Calculated properties

compound	case	method	remark	energy of the heaped or upright form less the flat-lying form [eV]
Ag_2 cluster on the clean TiN(100) surface	unreacted with the surface	RPBE	the same calculation in r2SCAN+rVV10 missed its lab check; the program warned about an electronic state	0.03
W_6 cluster on the clean AlN(10$\bar{1}$0) surface	unreacted with the surface	HSE06+D3(BJ)//r2SCAN+rVV10	the same calculation in r2SCAN+rVV10 missed its lab check; a larger cell may hold a lower, longer shape; the program warned about an electronic state; the flat form isn't level	0.69
supported Mo_4 cluster on surface-fluorinated α-Al$_{2}$O$_{3}$(0001) carrying 15.3 bridge-bonded F atoms/nm²	unreacted with the surface	r2SCAN+rVV10	this method missed its lab check; the flat form isn't level	-0.03
Cu_3/H:Si(100)-(2×1), each dimer atom singly H-capped	unreacted with the surface	rev-vdW-DF2	the same calculation in r2SCAN+rVV10 missed its lab check; rests on an intact structure that is metastable against reacting with the surface; the flat form isn't level	0.44
Ru3 adsorbed on CH$_{3}$-terminated α-cristobalite SiO$_{2}$(101) (4.9 Si-CH$_{3}$/nm²)	unreacted with the surface	PBEsol	the same calculation in r2SCAN+rVV10 missed its lab check; rests on an intact structure that is metastable against reacting with the surface; the flat form isn't level	-1.05
cluster of 2 Ir atoms on Cu(100)	unreacted with the surface	RPBE	the same calculation in r2SCAN+rVV10 missed its lab check	1.89
In_5/m-HfO$_{2}$($\bar{1}$11) (clean surface)	unreacted with the surface	r2SCAN+rVV10	this method missed its lab check; a larger cell may hold a lower, longer shape; the flat form isn't level	0.38
Mo2 cluster adsorbed on monolayer MoSe$_{2}$	unreacted with the surface	HSE06+D3(BJ)//r2SCAN+rVV10	the same calculation in r2SCAN+rVV10 missed its lab check; rests on an intact structure that is metastable against reacting with the surface	0.20
Ni_4 cluster on the clean distorted cubic TaN(100) surface	unreacted with the surface	PBEsol	the same calculation in r2SCAN+rVV10 missed its lab check; a much lower form may have been missed; the heaped form may be barely stable, or a saddle; a soft, vacancy-free slab, unlike the real crystal; the flat form isn't level	1.27
Bi3 cluster adsorbed on monolayer MoS$_{2}$	unreacted with the surface	r2SCAN+rVV10	this method missed its lab check	1.17
Au_5 cluster on the clean ZrN(100) surface	unreacted with the surface	RPBE	the same calculation in r2SCAN+rVV10 missed its lab check; a larger cell may hold a lower, longer shape; the program warned about an electronic state	0.87
Pt_6/β-Si$_{3}$N$_{4}$(0001) (bare surface)	unreacted with the surface	PBEsol	the same calculation in r2SCAN+rVV10 missed its lab check; the program warned about an electronic state; the surface is metastable, as it has a lower form; the flat form isn't level	1.08
a 6-atom Ru cluster on monolayer 1T-SnS2	unreacted with the surface	HSE06+D3(BJ)//r2SCAN+rVV10	the same calculation in r2SCAN+rVV10 missed its lab check; a larger cell may hold a lower, longer shape; rests on an intact structure that is metastable against reacting with the surface; the program warned about an electronic state; its magnetic state differs between methods; the flat form isn't level	-1.46
cluster of 3 Au atoms on Pt(111)	unreacted with the surface	r2SCAN+rVV10	this method missed its lab check; the program warned about an electronic state	0.74
Ru_6 cluster on the clean TaC(100) surface	unreacted with the surface	PBEsol	the same calculation in r2SCAN+rVV10 missed its lab check; a larger cell may hold a lower, longer shape	0.39
Mo_3 cluster on the clean NiAl(110) surface	unreacted with the surface	RPBE	the same calculation in r2SCAN+rVV10 missed its lab check; rests on an intact structure that is metastable against reacting with the surface	1.88
cluster of 4 Ag atoms on Ir(111)	unreacted with the surface	RPBE	the same calculation in r2SCAN+rVV10 missed its lab check	0.30
cluster of 4 Sb atoms on Ti(0001)	unreacted with the surface	PBEsol	the same calculation in r2SCAN+rVV10 missed its lab check; the program warned about an electronic state; the slab's magnetism may be an artefact	4.69
cluster of 5 In atoms on Ru(0001)	unreacted with the surface	r2SCAN+rVV10	this method missed its lab check; a larger cell may hold a lower, longer shape; the program warned about an electronic state; the heaped form may be barely stable, or a saddle	0.90
a 2-atom Mn cluster on graphene	unreacted with the surface	PBEsol	the same calculation in r2SCAN+rVV10 missed its lab check	-0.70
Au_6 cluster on the clean GaAs(110) surface	unreacted with the surface	rev-vdW-DF2	the same calculation in r2SCAN+rVV10 missed its lab check; the flat form isn't level	0.22
Au_3 cluster on the bare buckled-dimer Ge(100) surface in its p(2×2) cell	unreacted with the surface	PBEsol	the same calculation in r2SCAN+rVV10 missed its lab check; may include a change of the surface itself; an atom lies within the surface; rests on an intact structure that is metastable against reacting with the surface	0.65
a 3-atom Ag cluster on bare WC(0001), ending in W	unreacted with the surface	RPBE	the same calculation in r2SCAN+rVV10 missed its lab check	0.58
Ir4 cluster adsorbed on monolayer WSe$_{2}$	unreacted with the surface	rev-vdW-DF2	the same calculation in r2SCAN+rVV10 missed its lab check	-0.87